Calculated properties

Formula, Space group, Case, Theory, Electron affinity (EA) [eV]
Lu2Te3 (11-20), "R-3, rhombohedral", film thickness 11.0 Å, GGA-PBEsol, 4.64
ZrTiI4, -, "neutral I vacancy (site 2 of 4) in a sheet, 36-atom cell", r2SCAN+D3(BJ)-ATM, 3.72